Calculated properties

| Compound | System | Method | Remark | Result |
|---|---|---|---|---|
| Si-Si bond oxidation by H$_{2}$O$_{2}$ in water (silicon cluster model SiH$_{2}$(OH)-SiH$_{2}$F) | multistep oxidation in 1 M etchant with 3 extra explicit solvent waters | r2SCAN-D4/SMD//B3LYP-D4 | this method missed its lab check; the change with temperature is unreliable | log₁₀(k$_{TST}$/s⁻¹) per bond (80 °C, [etchant] = 1 M) 7.7 |
| Sc-substituted wurtzite AlN (25% cation-site substitution) | stress-free, single Al$_{36}$Sc$_{12}$N$_{48}$ special quasirandom structure, lowest-barrier path found without constraints for polarization reversal in 48 formula units | r2SCAN+rVV10 | - | volume per cation at the transition state 22.67 Å³; c/a at the transition state 1.539; calculated electronic band gap (at the transition state) 3.22 eV |
| single gas-phase pair of neutral Cl and Tc atoms | lowest state found, impact parameter b = 0, vs. E$_{cm}$ | scalar-relativistic CCSD(T) | not checked against measurements | minimum interatomic separation R$_{min}$ in a collision at 1000 eV 0.551 angstrom; minimum interatomic separation R$_{min}$ in a collision at 3000 eV 0.377 angstrom |
| c-silicon | substitutional Ag dopant ($\mathrm{Ag_{Si}}$), energetically preferred configuration in each charge state | HSE06 hybrid DFT | the spin is unsure | lowest eigenvalue of the elastic dipole tensor in charge state -1, with the Fermi level at the VBM (positive for lattice expansion) -6.7 eV; median eigenvalue of P$_{ij}$ for q = -1 and E$_{F}$ = E$_{v}$ (positive = lattice expansion) 6.6 eV; P$_{1}$ in the -1 charge state for E$_{F}$ = E$_{v}$ (elastic dipole principal values ordered P$_{1}$ ≥ P$_{2}$ ≥ P$_{3}$, positive for dilatation of the crystal) 6.6 eV |
| N_O in the Ti$_{3}$AlC(001)/m-HfO$_{2}$(001)/Ti$_{3}$AlC(001) stack | 3-fold Hf-coordinated site in m-HfO$_{2}$, 4.6 Å from the electrode's outermost plane at interface 1, 7.5×10¹³ cm⁻² | LAK | one site in one model; far spins add noise; not checked against measurements | defect formation energy for electrons exchanged with the electrode Fermi level, with respect to N$_{2}$ and O$_{2}$ molecules 2.68 eV |
| Si$_{4}$O$_{5}$N$_{2}$/Si(001) | Si atom (bonded to 1 O at 1.63 Å and 3 Si at 2.31 to 2.35 Å; bonded to the added O; 1.1 Å into the Si from the interface) at a Si dangling bond (backed by three Si, a model of the Pb1 centre) with added OH (charge 0; 0.1 Å into the amorphous Si4O5N2 from the interface) in a stack | HSE06 hybrid DFT | one small model of the interface | IAO partial charge on Si in the ground state 0.49 e |
| elementary step (CH$_{3}$)$_{3}$CNH* + * → (CH$_{3}$)$_{3}$CN* + H* on Mo(111) | - | rev-vdW-DF2 | this method missed its lab check | forward barrier E$_{a}$,fwd, referenced to the adsorbed reactant 0.95 eV |
| Ta(NH$_{2}$)I* → Ta(HI)(NH)* on the N-terminated ε-TaN(10-11) surface | - | harmonic transition-state theory on rev-vdW-DF2 | this method missed its lab check on barriers | log10 k$_{fwd}$ (s⁻¹) at 200 °C -10.0; log10 k$_{fwd}$ (s⁻¹) at 300 °C -5.8; log10 k$_{fwd}$ (s⁻¹) at 400 °C -2.8; decadic logarithm of the backward rate coefficient in s⁻¹ at 300 °C 8.1 |
| gaseous AlC8H18NO in the saturated vapor over solid Al2(C6H12NO)2(Me)4 (C6H12NO has SMILES CC([O-])=NC(C)(C)C) | molecular crystal, space group C2 | PBE0-D4//rev-vdW-DF2 | the same calculation in rev-vdW-DF2 missed its lab check on differences between like compounds; melting and decomposition are ignored; this method overstates metal-organics' vapor pressures, on average over tenfold | gas-phase mole fraction at the 1 Torr saturation temperature 0.87 |
| single gas-phase pair of neutral Pd and Ag atoms | collision treated classically, repulsive wall only, lowest state found, as a function of relative translational energy | scalar-relativistic PBE0 | not checked against measurements | momentum-transfer cross section at 100 eV 5.10 Å²; momentum-transfer cross section at 300 eV 3.27 Å²; momentum-transfer cross section at 1000 eV 1.85 Å²; momentum-transfer cross section at 3000 eV 1.03 Å² |
| bare ruthenium(0001) | reaction Hf(NO3)4 → HfN4O12* (with its ring open) at a full inhibitor layer of (dimethylamino)trimethylsilane (bound by SiMe3(NMe2) → SiC5H14N* + ½ H2; 1.9 per nm²), in-plane cell area 1.57 nm², pressure of the gas 10 Pa | transition-state theory on rev-vdW-DF2//r2SCAN+rVV10 | not checked against measurements; from a constrained structure, not a true saddle; other bonds change too; the adsorbed precursor is ionized, so this holds only at about one per cell; the inhibitors move aside, over an unknown barrier; the rate leaves out the wait in a deeper state, so may be far too fast; the top may be a constrained point on the way into the layer; with estimated vibrations | log10 of the site-normalized net reaction rate in s⁻¹ at 150 °C, with competing channels neglected 4.1; log10 of the site-normalized net reaction rate in s⁻¹ at 250 °C, with competing channels neglected 4.0; log10 of the site-normalized net reaction rate in s⁻¹ at 350 °C, with competing channels neglected 4.0 |
| gas-phase bond fission of SnF$_{3}$ yielding SnF$_{2}$ + F | - | PBE0-D3(BJ)//ωB97X-D3(BJ) | not checked against measurements | dissociation energy at 0 K 2.56 eV |